Q: What does LAK ΔSCF on r2SCAN geometries give for a Zn atom (neighbours O at 1.93, 1.99, 2.02 and 2.03 Å; nearest metal Zn at 3.03 Å; 2.16 Å from the defect) at an O vacancy (charge +2; the missing O was bonded to 2 Ga and 2 Zn; nearest metals Ga at 2.1 Å, Zn at 2.2 Å, Zn at 2.3 Å, Ga at 2.3 Å and In at 3.4 Å) in amorphous InGaZnO4 (cooled at 3 K/ps) (remark: not checked against measurements; a learned potential made the glass; without the cell's charged background, about 0.2 eV higher per unit of positive charge)?
A: The core-electron binding energy shift ΔCEBE of Zn 2p from the Zn mean in the defect-free film is 0.26 eV.